Computed values

SrO in P-3m1, (01-12) surface / RPBE (remark: on (01−12), C next to Sr, H to O) / energy of CH4's fragments side by side in RPBE: 0.21 eV
LuGe7Te2 in P-3m1, #164 / r2SCAN / density: 5.92 g/cm³ / energy above competing phases: 57 meV/atom / cohesive energy: 3.94 eV/atom / states at Fermi level: 0.08 per eV per atom